DFT results

crystal & symmetry & functional & result \\
\hline
B8Ba4O19Te & No. 9 & r²SCAN & electron effective mass m_n* (density of states) 5.1 m_0; effective density of states at the conduction band edge at room temperature 2.9e+20 cm⁻³; gap to the next-higher conduction band 0.00 eV; effective hole mass 17 m_0; hole density-of-states effective mass 11 m_0; valence-band effective DOS at room temperature 9.7e+20 cm⁻³ \\
Ce9Ni26P12 & P-6m2 & r²SCAN & g(E_F) 0.83 per eV per atom \\